DFT results

According to LAK on r2SCAN geometries, an O atom (bonded to 2 In and 1 Ga; 3.88 Å from the defect) at an O vacancy (charge +2; the missing O was bonded to 2 Ga and 1 Zn; nearest metals Ga at 1.9 Å, Zn at 1.9 Å, Ga at 2.0 Å, Zn at 3.2 Å and Zn at 3.3 Å) in amorphous InGaZnO4 (cooled at 3 K/ps) (remark: such values missed their lab check; a learned potential made the glass) has a ¹⁷O C_Q of 4.94 MHz.
At the r2SCAN+rVV10 level, the reaction O-H* + SiH3(NSi2H6) → O-SiH3* + disilazane (first ligand exchange) on amorphous SiO2 with a surface OH concentration of 4.1 per nm² (in-plane supercell area 1.45 nm²) (remark: not checked against measurements; one patch of a glass that a learned potential made) shows an adsorption energy before reaction, E(adsorbed) − E(separated) of -0.66 eV, an energy change on going from the separated reactants to the separated products of -0.47 eV, a reaction energy at the most stable site found, from separated reactants to separated products of -0.57 eV, a reaction energy ΔE, separated reactants → adsorbed products (before desorption) of -1.02 eV and a desorption energy E_des (gaseous product) of 0.56 eV.